Computed values

According to r2SCAN, monoclinic CrNaP2S7 [C2, no. 5] has a hole mass (at 7° from [10−1]) of 3.1 m_e, a hole mass (at 10° from [101]) of 6.3 m_e and a hole mass (along b) of 6.4 m_e.